Simulation summary

tetragonal SrBaHfSnO6 (space group P4/mmm); DFT (LDA) (remark: doubtful: it includes the strain energy of another functional's geometry); enthalpy of formation -3.13 eV atom⁻¹
cubic V6FeGe (space group Pm-3); DFT-PBE; enthalpy of formation -0.24 eV atom⁻¹